{"formula": "α-cristobalite SiO2(101) with 4.9 single silanols per nm²", "case": "loss peak (mostly the O-H stretch of weakly hydrogen-bonded OH bonded to Si) in the infrared difference spectrum (after less before, reacting groups only, field normal to the surface, 20 cm-1 line width) of the step O-H* + Mo(NtBu)2(NMe2)2 → O-Mo(NtBu)2(NMe2)* + HNMe2, 1.6 nm² cell", "xc": "r²SCAN+rVV10", "remark": "such values missed their lab check in r2SCAN+rVV10; the product may have lower forms", "harmonic wavenumber [cm⁻¹]": 3697}
{"formula": "bare Si(100), with buckled dimers (p(2×2))", "case": "band of the C-H stretch of CH2 bonded to C and N (the higher in wavenumber of 2 such; 2 modes per cell) at the reacting site after the step Hf(NEtMe)4 → Hf(NEtMe)3* + NEtMe*, 1.2 nm² cell", "xc": "DFT (PBEsol)", "remark": "the product may have lower forms", "intensity-weighted centroid of the harmonic frequencies [cm⁻¹]": 2947}
{"formula": "(0001) surface of β-Si₃N₄ bearing 6.0 NH₂ and 6.0 NH per square nanometer", "case": "band of the rock of NH2 bonded to Si (the higher in wavenumber of 2 such; one mode per cell) at the reacting site after the step N-H* + SiMe3(NMe2) → N-SiMe2(NMe2)* + CH4, computational cell 1.5 nm² in area", "xc": "rev-vdW-DF2", "remark": "such values missed their lab check in r2SCAN+rVV10; the product may have lower forms", "harmonic wavenumber [cm⁻¹]": 888}
{"formula": "hydroxylated (-111) surface of monoclinic HfO₂ with 2.3 terminal OH/nm² and 2.3 bridging OH/nm²", "case": "loss peak (mostly the O-H stretch of hydrogen-bonded OH bonded to two Hf) in the infrared difference spectrum (after less before, reacting groups only, field normal to the surface, 20 cm-1 line width) of the step O-H* + SiMe3(NMe2) → O-SiMe3* + HNMe2, computational cell 1.3 nm² in area", "xc": "r²SCAN+rVV10", "remark": "such values missed their lab check in r2SCAN+rVV10; the product may have lower forms", "harmonic wavenumber [cm⁻¹]": 3111}